Computed values

clean Ru(0001) surface, reaction HfCl4 → HfCl3* + Cl* at a full inhibitor layer of 1-octanethiol (bound by OctSH → C8H17S* + ½ H2; 5.7 per nm²), 1.57 nm² cell by rev-vdW-DF2//r²SCAN+rVV10 (remark: not checked against measurements; the top may be a constrained point on the way into the layer) → transition-state energy referenced to the reactants at infinite separation 3.20 eV, inhibitor-induced shift in transition-state energy (inhibited minus uninhibited surface, each at its best site) 5.53 eV
amorphous HfO2 film surface with an areal OH density of 6.7/nm², reaction GaCl3 → GaCl2* + Cl* at a full inhibitor layer of (dimethylamino)trimethylsilane (bound by SiMe3(NMe2) + H* → SiC3H9* + C2H7N; 2.5 per nm²), 1.19 nm² cell by r²SCAN+rVV10 (remark: not checked against measurements; one patch of a glass that a learned potential made) → transition-state energy referenced to the reactants at infinite separation -0.71 eV, activation energy Ea referenced to the adsorbed state 1.23 eV, inhibitor-induced shift in transition-state energy (inhibited minus uninhibited surface, each at its best site) 1.04 eV, reaction energy to the adsorbed products, relative to the separated reactants -0.72 eV
clean Cu(111) surface, reaction [C7H8N]* + HfCl4 → Cl* + [C7H8N]HfCl3 at a full inhibitor layer of p-toluidine (bound by toluidine → C7H8N* + ½ H2; 4.0 per nm²), less one molecule per cell,, 1.48 nm² cell by rev-vdW-DF2//r²SCAN+rVV10 (remark: not checked against measurements; from a constrained structure, not a true saddle; the products lie above the transition state; the top may be a constrained point on the way into the layer) → transition-state energy referenced to the reactants at infinite separation 0.25 eV
clean W(110) surface, reaction Mo(cht)(CO)3 → C10H7MoO3* + H* (by C-H scission; Mo(cht)(CO)3 = tricarbonyl(cycloheptatriene)molybdenum) at a full inhibitor layer of butylphosphonic acid (bound by BuPO3H2 → PC4H10O3* + ½ H2; 5.4 per nm²), 1.48 nm² cell by optB88-vdW//r²SCAN+rVV10 (remark: not checked against measurements; a surface atom is drawn up, over an unknown barrier; from a constrained structure, not a true saddle; the inhibitors move aside, over an unknown barrier) → transition-state energy referenced to the reactants at infinite separation 8.87 eV, activation energy Ea referenced to the adsorbed state 9.68 eV, inhibitor-induced shift in transition-state energy (inhibited minus uninhibited surface, each at its best site) 13.58 eV
clean TiN(100) surface, reaction [C3H5O]* + Ru(EtCp)2 → EtCp* + [C3H5O]Ru(EtCp)* (Ru(EtCp)2 = bis(ethylcyclopentadienyl)ruthenium) at a full inhibitor layer of acetone (bound by acetone → C3H5O* + ½ H2; 3.4 per nm²), 1.78 nm² cell by optB88-vdW//r²SCAN+rVV10 (remark: not checked against measurements; from a constrained structure, not a true saddle) → transition-state energy referenced to the reactants at infinite separation 3.97 eV, activation energy Ea referenced to the adsorbed state 4.86 eV
amorphous SiO2 film surface with an areal OH density of 4.1/nm², reaction O-H* + TiBr4 → O-TiBr3* + HBr at a full inhibitor layer of (dimethylamino)trimethylsilane (bound by SiMe3(NMe2) + H* → SiC3H9* + C2H7N; 2.8 per nm²), 1.45 nm² cell by HSE06-D3(BJ)//r²SCAN+rVV10 (remark: not checked against measurements; one patch of a glass that a learned potential made; the slab has a lower form) → transition-state energy referenced to the reactants at infinite separation 1.53 eV, activation energy Ea referenced to the adsorbed state 2.21 eV, inhibitor-induced shift in transition-state energy (inhibited minus uninhibited surface, each at its best site) 1.87 eV, reaction energy to the adsorbed products, relative to the separated reactants 0.47 eV, overall reaction energy, separated reactants to separated products 0.79 eV
amorphous Si3N4 with 4.3 NH2 and 4.3 NH per nm², reaction [C6H5O]* + HfCl4 → Cl* + [C6H5O]HfCl3 at a full inhibitor layer of phenol (bound by phenol → C6H5O* + H*; 1.7 per nm²), 1.16 nm² cell by optB88-vdW//r²SCAN+rVV10 (remark: not checked against measurements; its edge-sharing tetrahedra may be unusually reactive; one patch of a glass that a learned potential made; the slab has a lower form) → transition-state energy referenced to the reactants at infinite separation 0.06 eV, activation energy Ea referenced to the adsorbed state 2.01 eV, reaction energy to the adsorbed products, relative to the separated reactants -0.77 eV, overall reaction energy, separated reactants to separated products 0.48 eV